First-principles data

amorphous InGaZnO4 of low density (5.53 g/cm³), O atom (bonded to 1 Ga and 2 Zn; 2.91 Å from the defect) at an O vacancy holding two H (charge 0; as two H on metals; the missing O was bonded to 2 In and 1 Zn; nearest metals In at 2.0 Å, Zn at 2.1 Å, In at 2.1 Å, Zn at 3.6 Å and Zn at 3.6 Å)
functional: r2SCAN
remark: not checked against measurements; a learned potential made the glass; with the core hole its sign may differ
initial-state O 1s core-level shift (CLS) from the mean O binding energy in the defect-free film: -0.03 eV
defect-induced initial-state shift in the O 1s binding energy of the same atom: 0.00 eV

amorphous In-Ga-Zn oxide (In:Ga:Zn = 1:3:2), O atom (bonded to 3 Ga and 1 Zn; 2.89 Å from the defect) at an O vacancy holding two H (charge +2; as one H on metal and a hydroxyl; the missing O was bonded to 1 Ga and 3 Zn; nearest metals Ga at 1.7 Å, Zn at 2.1 Å, Zn at 2.2 Å, Zn at 2.7 Å and Ga at 3.0 Å)
functional: r2SCAN
remark: not checked against measurements; a learned potential made the glass; includes a lasting rearrangement of the glass; without the cell's charged background, about 0.2 eV higher per unit of positive charge; with the core hole its sign may differ
initial-state O 1s core-level shift (CLS) from the mean O binding energy in the defect-free film: 1.04 eV
defect-induced initial-state shift in the O 1s binding energy of the same atom: 0.21 eV

amorphous indium gallium oxide with an atomic In:Ga ratio of 1:5, O atom (bonded to 1 In and 2 Ga; 2.58 Å from the defect) at an O vacancy holding one H (charge +1; as H on metal; the missing O was bonded to 1 In and 3 Ga; nearest metals Ga at 2.0 Å, In at 2.3 Å, Ga at 2.4 Å, Ga at 2.9 Å and In at 3.6 Å)
functional: r2SCAN
remark: not checked against measurements; a learned potential made the glass; without the cell's charged background, about 0.2 eV higher per unit of positive charge; with the core hole its sign may differ
initial-state O 1s core-level shift (CLS) from the mean O binding energy in the defect-free film: -0.10 eV
defect-induced initial-state shift in the O 1s binding energy of the same atom: -0.07 eV

amorphous oxide with a metal composition of In:Ga:Zn = 2:1:1, O atom (bonded to 3 In and 1 Zn; 2.87 Å from the defect) at interstitial H (charge -1; as a hydroxyl; nearest metals In at 2.5 Å, Zn at 2.5 Å, In at 2.6 Å, In at 2.6 Å and Zn at 2.7 Å)
functional: r2SCAN
remark: not checked against measurements; a learned potential made the glass; metals trap two of the electrons, and in HSE06 such forms are almost never as stable as charge +1; without the cell's charged background, about 0.2 eV higher per unit of positive charge; with the core hole its sign may differ
initial-state O 1s core-level shift (CLS) from the mean O binding energy in the defect-free film: 0.06 eV
defect-induced initial-state shift in the O 1s binding energy of the same atom: 0.00 eV

amorphous In-Ga-Zn oxide (In:Ga:Zn = 2:1:2), O atom (bonded to 2 In and 1 Zn; 2.95 Å from the defect) at an O vacancy (charge 0; the missing O was bonded to 1 In, 1 Ga and 1 Zn; nearest metals Ga at 1.6 Å, Zn at 1.6 Å, In at 2.0 Å, In at 3.5 Å and Ga at 3.6 Å)
functional: r2SCAN
remark: not checked against measurements; a learned potential made the glass; with the core hole its sign may differ
initial-state O 1s core-level shift (CLS) from the mean O binding energy in the defect-free film: -0.76 eV
defect-induced initial-state shift in the O 1s binding energy of the same atom: 0.14 eV